We ran harmonic transition-state theory on RPBE//rev-vdW-DF2 on the reaction SiN(CH2CH(CH3)(O))(CH3)2* → dmap* + Si* on Ni(111) (dmap: 1-dimethylamino-2-propoxide) and found that its log10 of the rate constant of the forward reaction in s⁻¹ at 200 °C is 11.9, its log10 of the rate constant of the forward reaction in s⁻¹ at 300 °C is 12.2, its log10 of the rate constant of the forward reaction in s⁻¹ at 400 °C is 12.4 and its log10 of the reverse rate coefficient in s⁻¹ per surface site at 300 °C, for unit coverages of the reacting species is 11.0. When a free-standing (100) slab of antipolar orthorhombic (Pbca) HfO2 with 6 cation layers (Miller indices referred to a 10.0 × 5.2 × 5.0 Å cell, 1 H2O adsorbed per 26 Å² surface cell on each side) is calculated with r2SCAN on r2SCAN+rVV10 geometries (remark: the same calculation in r2SCAN+rVV10 missed its lab check; the bare film is only metastable), the binding energy per adsorbed H2O relative to the pristine film (negative for favorable binding) is -1.989 eV. When an H atom (neighbours Ga at 1.61 Å (which has 3 O), Ga at 1.91 Å (4 O); nearest O at 2.31 and 2.47 Å) at an O vacancy with one H 4.1 Å away (charge 0; as H on metal; the missing O was bonded to 1 In and 2 Ga; the metals nearest to the vacant site are In at 1.7 Å, Ga at 2.3 Å, Zn at 2.3 Å, Zn at 3.8 Å and Ga at 3.8 Å) in InGaZnO4 (amorphous, low density, 4.75 g/cm³) is calculated with HSE06 on r2SCAN geometries (remark: not checked against measurements; a learned potential made the glass; this form is never the stable one in HSE06), the A_iso(¹H) is 11 MHz, the weakest principal hyperfine coupling to the hydrogen-1 nucleus is 9.5 MHz, the ¹H hyperfine coupling tensor principal component (intermediate in magnitude) is 10.5 MHz and the A_max(¹H) (hyperfine principal value of largest magnitude) is 12.9 MHz. When Cd-substituted InAlP2 (P-4m2, 12.5% of the Al sublattice, dopant concentration 1.4×10²¹ cm⁻³) (periodically doped ordered alloy, neutral impurities, r2SCAN cell parameters from before doping, excluding SOC) is calculated with LAK on r2SCAN geometries (remark: not checked against measurements), the root-mean-square matrix element for hole scattering by dopants, multiplied by the cell volume, at wavevector transfer 0.78 Å⁻¹ and 0.21 eV from the band edge is 70 eV Å³.